First-principles data

Formula & Symmetry & System & Method & Remark & Result \\
\hline
Hf3Ni2Cu & P4/mmm & - & SevenNet-l3i5 (machine-learned potential) & - & second-order elastic constant C44 32.14 GPa; Voigt-Reuss-Hill Poisson ratio ν_VRH 0.405; speed of sound (longitudinal, polycrystalline) 4.055 km/s; transverse wave speed c_T in a polycrystalline solid 1.617 km/s; θ_D from the mean sound velocity 214.3 K \\
Ta2NiIrPt2Zn2 & C222 & - & SevenNet-l3i5 (machine-learned potential) & - & volume per atom 15 Å^3/atom \\
SrTiPt2Al & I-4m2 & - & MACE-MPA-0 (machine-learned potential) & without LO-TO splitting & ω_max(Γ) 273 cm^-1 \\
cubic IrRhZnGa & #216 & -1.5% biaxial strain in the (110) plane & r2SCAN & - & volume per atom 13 Å^3/atom \\
orthorhombic Li2PbSe3 & #44 & - & SG4 & without LO-TO splitting & ω_max(Γ) 372 cm^-1 \\
trigonal SrMgAu2Si2 & #164 & - & HSE06 & without LO-TO splitting & ω_max(Γ) 280 cm^-1 \\
tetragonal In3PAs2 & #119 & - & PET-MAD-S 1.6 (machine-learned potential) & - & volume per atom 27 Å^3/atom \\
triclinic SiGe3Te4I4 & #1 & - & HSE12s & doubtful: it includes the strain energy of another functional's geometry & mixing energy relative to SiTeI and GeTeI in the C2/m structure 0.860 meV/atom \\
orthorhombic Ti2In & #63 & - & PET-MAD-S 1.6 (machine-learned potential) & - & minimum optical phonon frequency ω_min at the Γ point (imaginary modes negative) 71.51 cm^-1 \\
monoclinic BaLaF5 & #15 & - & HSE06 & without LO-TO splitting & ω_max(Γ) 418 cm^-1 \\
rhombohedral Li2TiTeO6 & #146 & - & PBEsol & - & second-order elastic constant C33 110.2 GPa; second-order elastic constant C44 15.73 GPa; Γ-point frequency of the computational cell's topmost phonon branch 673.8 cm^-1; Voigt-Reuss-Hill Poisson ratio ν_VRH 0.317; speed of sound (longitudinal, polycrystalline) 5.448 km/s; transverse wave speed c_T in a polycrystalline solid 2.820 km/s \\
monoclinic Cd2MnI5Cl & #8 & - & DSH & - & maximum site-projected spin moment 4.693 μ_B \\
monoclinic diniobium trioxide (Nb2O3) & #15 & - & HSE12s+SOC & - & DOS near E_F (about ±0.2 eV) 0.165 states/eV per atom \\
AuAsTe4 & C2/m & at 3 GPa & PBEsol & - & volume per atom 25 Å^3/atom \\
pyrochlore scandium pyrosilicate & - & -1% biaxial strain in the (111) plane & DD-RSH-CAM & - & computed E_gap 7.6 eV \\
tetragonal Ag5BrI4 & #139 & -1% biaxial strain in the (110) plane & r2SCAN & without LO-TO splitting & ω_max(Γ) 126 cm^-1 \\
rhombohedral dimolybdenum nitride (Mo2N) & #166 & at 4 GPa & HISS & without LO-TO splitting & ω_max(Γ) 699 cm^-1 \\
Mn2Pt3Cu & P4/mmm & - & BEEF-vdW & - & volume per atom 15 Å^3/atom \\
monoclinic MgCdHg2SeTe3 & #8 & - & WC & doubtful: it includes the strain energy of another functional's geometry & mixing energy relative to MgCd3SeTe3 and MgHg3SeTe3 in the Cm structure -2.149 meV/atom \\
trigonal ZrNbTiN3 & #164 & - & PBEsol & - & computed E_gap 0.0 eV \\
orthorhombic MgCdHgTe3 & #44 & - & LDA & doubtful: the cell isn't fully relaxed & volume per atom 34 Å^3/atom \\
monoclinic AuZrPO5 & #15 & - & LDA & doubtful & hole conductivity effective mass (directional harmonic mean) 2.977 m_e \\
Pb3SnSTe3 & R3m & -1% uniaxial strain along [0001] & PET-OMAD-S (machine-learned potential) & - & volume per atom 31 Å^3/atom \\
LaLiSTe & R-3m & +1.5% biaxial strain in the (10-10) plane & HSE06 & - & out-of-plane strain normal to (10-10) -1.363 % \\